Calculated properties

crystal	space group	system	method	remark	result
Co	P63/mmc	close-packed steps (A and B in turn) on the (0001) surface, unreconstructed, one layer high, from the vicinal (0 1 -1 10) surface with terraces 10.6 Å wide, with two sorts of step in turn, for the Co atom with 10 neighbours within 2.92 Å	PBEsol	-	displacement u⊥ from the bulk lattice site (normal to the vicinal plane, positive outwards) 0.06 Å; average change from bulk in the lengths of bonds to neighboring atoms 0.1 %; mean energy of the filled d states (EF set to zero) -2.09 eV; atomic moment μat 1.68 μ_B
gas-phase dissociation ScCl3(NCMe)⁻ (rearranged) → ScCl3⁻ + MeCN	-	NCMe: acetonitrile	ωB97M-V//ωB97X-D3(BJ)	not checked against measurements	E_diss at 0 K 0.89 eV
OH-terminated α-cristobalite SiO₂(101) with 4.9 OH nm⁻² as single silanols	-	reaction O-Nb(OEt)4* + H2O → O-Nb(OH)(OEt)3* + EtOH (co-reactant's ligand exchange; following O-H* + Nb(OEt)5 → O-Nb(OEt)4* + EtOH; the grafted Nb is bonded to one O and one OH of the surface), A_cell = 1.63 nm²	rev-vdW-DF2//r2SCAN+rVV10	r2SCAN+rVV10 missed its lab check on barriers; the path ends above the lowest product, and the step's own rise may be far lower	overall barrier Eb (biggest climb from any state to a downstream state, up to and including desorption) 1.44 eV
magnesium oxide (MgO)	No. 225	Ti replacing Mg next to an O-site vacancy, charge 0, spin 1, about C4v symmetry, nucleus: Mg with 5 O at 2.09 to 2.12 Å, 2.9 Å from the atom with the most spin, mean of 4 alike	r2SCAN on HSE06 geometries	the isotropic part lacks core polarization	isotropic hyperfine constant a(²⁵Mg) -2.37 MHz; b(²⁵Mg) = (A∥ − a)/2 -0.55 MHz
wurtzite aluminum nitride	No. 186	Be replacing Al next to Ge replacing Al, charge -1, spin 1/2, about Cs symmetry, nucleus: N with 1 Be at 1.79 Å, 2 Al at 1.89 Å and 1 Ge at 1.95 Å, 1.95 Å from the atom with the most spin	PBEsol on HSE06 geometries	this charge is never the stable one	isotropic ¹⁴N hfcc 54.1 MHz; ¹⁴N anisotropic hyperfine constant b (A∥ = a + 2b) 5.70 MHz; ¹⁴N NQCC 1.76 MHz; spin density integrated over the atom's Voronoi cell 0.122 electrons
interstitial B at the coincidence interface of tetragonal MoSi2(110) with β-Si3N4(0001)	-	areal solute density 1/0.53 nm⁻², commensurate 3:1 surface cells, θ = 29.9°, ε(Si₃N₄) = 3.1%, 2.8%	PBEsol	the same calculation in r2SCAN missed its lab check; an idealized interface, with no sites tried inside the Si3N4; the fracture surfaces are metastable; holds only for this coverage, as the guest rebuilds the face; includes a transfer of charge that parted faces wouldn't have	Rice-Wang ΔW_sep per solute, solute retained on the cleaved Si₃N₄ surface (< 0 embrittling) -0.21 eV
unfunctionalized (101̄0) face of ZnO in the wurtzite structure	-	Cl atom (in Cl2Ti; bonded to Ti, and to Zn of the surface) of the adsorbed product of the step TiCl3* → TiCl2* + Cl* (earlier: TiCl4 dissociates at its bond to Cl), adsorbed at a surface density of 0.75 × 10¹⁴ per cm²	r2SCAN on r2SCAN+rVV10 geometries	the product may have lower forms	Bader charge on Cl in the ground state -0.62 e; q_Bader(Cl) with the core hole (hole charge included) 0.05 e; number of electrons gained by the adsorbate on core-hole formation from Bader analysis, which overestimates the charge transfer 0.33
gas-phase reaction GaF₂I + HI → GaFI₂ + HF	-	-	ωB97X-D3(BJ)	-	length of the newly formed Ga–I bond in the first product 2.43 Å; Mayer bond index for the Ga-I bond formed in the first product 1.19; Ga Hirshfeld charge (first product) 0.46 e; distance between the newly bonded H and F atoms in the second product 0.93 Å; MBO(H–F) for the new bond in the second product 0.97